Computed values

| Compound | Case | Method | Remark | Isotropic ⁶⁷Zn hyperfine coupling a [MHz] | Axial ⁶⁷Zn hyperfine coupling b (A∥ = a + 2b) [MHz] |
|---|---|---|---|---|---|
| zinc oxide (ZnO) | K at the Zn position, charge 0, spin 1/2, about Cs symmetry, nucleus: Zn with 4 O at 1.95 to 1.98 Å, 3.32 Å from the atom with the most spin | DD-PBE0 on HSE06 geometries | the isotropic part lacks core polarization | -2.48 | 0.10 |